Calculated properties

β-gallia-structured Ga2O3(100)/Ir(001) interface / r2SCAN+rVV10 with HSE06 band edges / electron Schottky barrier: 0.803 eV [experiment: Ir on Ga2O3 (β): Schottky barrier for electrons 1.29 eV (n-type, e-beam evaporated contact, ideality factor 1.45, I-V)]
hexagonal ZrB2(0001) contact to ilmenite-type CaSnO3(0001) / r2SCAN+rVV10 with HSE06 band edges (remark: this method failed a lab check: a barrier's change between two metals on one substrate) / electron Schottky barrier: -0.00631 eV / hole Schottky barrier: 4.81 eV
Sn contact on SiGe(001) / r2SCAN with HSE06 band edges / electron Schottky barrier: 0.798 eV / hole Schottky barrier: 0.236 eV
tetragonal TaP(101) contact to cubic perovskite RbCaF3(100) / r2SCAN+rVV10 with HSE06 band edges (remark: this method failed a lab check: a barrier's change between two metals on one substrate) / electron Schottky barrier: 2.67 eV / hole Schottky barrier: 6.05 eV
orthorhombic V2B3(010) contact to tetragonal Ba3TiS5(001) / r2SCAN+rVV10 with HSE06 band edges (remark: this method failed a lab check: a barrier's change between two metals on one substrate) / electron Schottky barrier: 0.243 eV / hole Schottky barrier: 1.96 eV
L12 VRh3(110) contact to rhombohedral AgScO2(01-12) / r2SCAN+rVV10 with HSE06 band edges (remark: this method failed a lab check: a barrier's change between two metals on one substrate) / electron Schottky barrier: 1.13 eV / hole Schottky barrier: 2.39 eV
body-centered cubic Nb(110) contact to rhombohedral NdAlO3(10-14) / r2SCAN+rVV10 with HSE06 band edges (remark: this method failed a lab check: a barrier's change between two metals on one substrate; 4f levels left out) / electron Schottky barrier: 1.40 eV / hole Schottky barrier: 4.28 eV
hexagonal WC(10-10) contact to t-ZrO2(001) / r2SCAN+rVV10 with HSE06 band edges (remark: this method failed a lab check: a barrier's change between two metals on one substrate) / electron Schottky barrier: 1.85 eV / hole Schottky barrier: 3.84 eV
face-centered cubic Pt(100) contact to orthorhombic Sr3Sn2O7(100) / r2SCAN+rVV10 with HSE06 band edges (remark: this method failed a lab check: a barrier's change between two metals on one substrate) / electron Schottky barrier: 0.923 eV / hole Schottky barrier: 3.21 eV
a-B2Ca2O5/4H-SiC gate stack / r2SCAN with hybrid band edges (remark: a learned potential made the glass; this method failed a lab check: barrier for electrons) / conduction-band offset ΔE_c (B2Ca2O5 relative to 4H-SiC): 0.968 eV
B32 LiGa(110) contact to cubic TiPtGe(110) / r2SCAN+rVV10 with HSE06 band edges (remark: this method failed a lab check: a barrier's change between two metals on one substrate) / electron Schottky barrier: 0.621 eV / hole Schottky barrier: 0.883 eV
cubic ScAl3(100) contact to monoclinic ZrO2(111) / r2SCAN+rVV10 with HSE06 band edges (remark: this method failed a lab check: a barrier's change between two metals on one substrate) / electron Schottky barrier: 0.934 eV / hole Schottky barrier: 4.27 eV
polar orthorhombic hafnia-structured HfO2(110)/Rh(111) interface / r2SCAN+rVV10 with HSE06 band edges / electron Schottky barrier: 3.24 eV
PtSi contact on SiGe(110) / r2SCAN with HSE06 band edges / electron Schottky barrier: 0.813 eV / hole Schottky barrier: 0.221 eV
hexagonal Mg(0001) contact to orthorhombic CaTiO3(001) / r2SCAN+rVV10 with HSE06 band edges (remark: this method failed a lab check: a barrier's change between two metals on one substrate) / electron Schottky barrier: 0.180 eV / hole Schottky barrier: 3.75 eV
Fm-3m PrH2(111) on P-3m1 MgBr2(0001) / r2SCAN+rVV10 with HSE06 band edges (remark: this method failed a lab check: a barrier's change between two metals on one substrate; 4f levels left out) / electron Schottky barrier: 0.0219 eV / hole Schottky barrier: 5.44 eV